Calculated properties

According to r2SCAN meta-GGA, tetragonal IrRuNi2 (I-4m2) has an average interband ε₂ between 800 and 2500 nm of 68. At the r2SCAN meta-GGA level, hexagonal Co5ZrSi3 (P6_3/m) shows a theoretical E_g of 0.00 eV. At the r2SCAN meta-GGA level, trigonal Ga6InCa2 (P-3m1) shows a spectral reflectance R(λ) at 450 nm of 64 %, a spectral reflectance R(λ) at 550 nm of 69 %, a spectral reflectance R(λ) at 633 nm of 71 % and a spectral reflectance R(λ) at 650 nm of 71 %. According to r2SCAN+rVV10, orthorhombic Sc2YSb (Cmcm) has a logarithmic volume derivative of the magnetic moment of 1.33 and a bulk modulus (K) of 67.2 GPa.